r2SCAN with spin–orbit coupling predicts that Sc8MnAl2 (Immm) has a mL(Mn) with spins along the c direction of 0.015 Bohr magnetons and an orbital magnetic moment of manganese with spins along the a axis of 0.011 Bohr magnetons. r2SCAN with HSE06 band edges predicts that O_F in Ag2HfF6 (P-62m) (Wyckoff position 3f (0.23, 0, 0), growth conditions most favorable for the defect) (remark: further charges may be stable) has a formation energy (charge 0, Fermi level at VBM) of 1.69 eV. DFT (r2SCAN) gives La2RuAu (Amm2) a principal EFG component Vzz at the Ru site of 4.41 ×10²¹ V/m², a principal EFG component Vzz at the Au site of 20.6 ×10²¹ V/m² and a (Vxx − Vyy)/Vzz at the Au site of 0.49. hybrid DFT (HSE06) gives Ni on W's site in 3R-WSe2 (R3m) a (0/-) acceptor level above the valence band of 0.71 eV, a (0/-) acceptor level below the conduction band of 0.83 eV, a (-/2-) double acceptor level above the valence band of 1.07 eV, a (-/2-) double acceptor level below the conduction band of 0.47 eV, a (2-/3-) triple acceptor level above the valence band of 1.50 eV and a (2-/3-) triple acceptor level below the conduction band of 0.04 eV.